Computed values

Sr2Au3AlGe4 (P-4m2)
functional: DFT (r2SCAN)
nearest neighbours (Au–Ge): 2.55 Å
nearest neighbours (Al–Ge): 2.66 Å
nearest neighbours (Sr–Au): 3.32 Å

Eu3Rh2B2N3 (I4/mmm)
functional: DFT (r2SCAN)
nearest neighbours (B–N): 1.42 Å
nearest neighbours (Rh–B): 2.21 Å
nearest neighbours (Eu–N): 2.46 Å

LaCu9Si4 (I4/mcm)
functional: DFT (r2SCAN)
nearest neighbours (Cu–Si): 2.40 Å
nearest neighbours (Cu–Cu): 2.43 Å
nearest neighbours (La–Cu): 3.29 Å

Y4CSe (P2/m)
functional: DFT (r2SCAN)
nearest neighbours (Y–C): 2.46 Å
nearest neighbours (Y–Se): 2.81 Å

KSF5 (Pnma)
functional: DFT (r2SCAN)
nearest neighbours (S–F): 1.60 Å
nearest neighbours (K–F): 2.77 Å

Ca2AlSi (Amm2)
functional: DFT (r2SCAN)
nearest neighbours (Al–Si): 2.54 Å
nearest neighbours (Ca–Si): 3.16 Å
nearest neighbours (Ca–Al): 3.19 Å

Li4PtIrO6 (C2)
functional: DFT (r2SCAN)
nearest neighbours (Ir–O): 1.98 Å
nearest neighbours (Pt–O): 2.02 Å
nearest neighbours (Li–O): 2.06 Å

K2UTiN4 (P2/m)
functional: DFT (r2SCAN)
nearest neighbours (Ti–N): 2.06 Å
nearest neighbours (U–N): 2.09 Å
nearest neighbours (K–N): 2.83 Å

ZnMoF6 (C2/m)
functional: r2SCAN+U
nearest neighbours (Mo–F): 1.94 Å
nearest neighbours (Zn–F): 1.97 Å

Cs2CoVS4 (Fddd)
functional: r2SCAN+rVV10
nearest neighbours (V–S): 2.19 Å
nearest neighbours (Co–S): 2.23 Å
nearest neighbours (Cs–S): 3.52 Å

Pu3BrCl7 (P3m1)
functional: r2SCAN+rVV10
nearest neighbours (Pu–Cl): 2.75 Å
nearest neighbours (Pu–Br): 2.97 Å

YbCu2Mo3O12 (P2_1/m)
functional: r2SCAN+U
nearest neighbours (Mo–O): 1.74 Å
nearest neighbours (Cu–O): 1.93 Å
nearest neighbours (Yb–O): 2.22 Å

LaNiIrAs2 (P4/nmm)
functional: DFT (r2SCAN)
nearest neighbours (Ni–As): 2.37 Å
nearest neighbours (Ir–As): 2.55 Å
nearest neighbours (La–As): 3.18 Å

YNi4In8 (I4/mmm)
functional: DFT (r2SCAN)
nearest neighbours (Ni–In): 2.72 Å
nearest neighbours (Y–In): 3.09 Å

FePt5As (P4/mmm)
functional: DFT (r2SCAN)
nearest neighbours (Pt–As): 2.54 Å
nearest neighbours (Fe–Pt): 2.76 Å
nearest neighbours (Pt–Pt): 2.76 Å

LaMgNi2 (P6_3/mmc)
functional: DFT (r2SCAN)
nearest neighbours (Mg–Ni): 2.57 Å
nearest neighbours (La–Ni): 2.74 Å